{"formula": "the second intermediate in the aqueous cleavage of the Si-H bond of Si(OH)3-H by F⁻", "case": "3 further explicit waters, etchant at 1 mol/L, associative path; at this point: with the bond broken and a new group on the center", "xc": "ωB97M-V/SMD//B3LYP-D4", "intrinsic atomic orbital charge on the central Si [e]": 1.98, "intrinsic atomic orbital charge on the leaving H [e]": -0.52, "Si-F Wiberg bond order (new bond)": 0.60}